Simulation summary

## ordered MoS$_{0.25}$Se$_{1.25}$Te$_{0.5}$ [P3m1], P3m1 chemical order, 15% hetero-pairs
DFT (PBEsol) results
remark: doubtful: it includes the strain energy of another functional's geometry
energy relative to the P3m1 order with 12% unlike pairs: 3.440 meV/atom

## VMoN$_{2}$ [P-3m1], P-3m1 chemical order, 12% hetero-pairs
r2SCAN meta-GGA results
remark: doubtful: it includes the strain energy of another functional's geometry
energy relative to the P3m1 order with 12% unlike pairs: 1.586 meV/atom

## ZrCr$_{2}$MoN$_{4}$ [P-3m1], P3m1 chemical order, 25% hetero-pairs
MACE-MPA-0 (machine-learned potential) results
energy relative to the P3m1 order with 12% unlike pairs: 26.64 meV/atom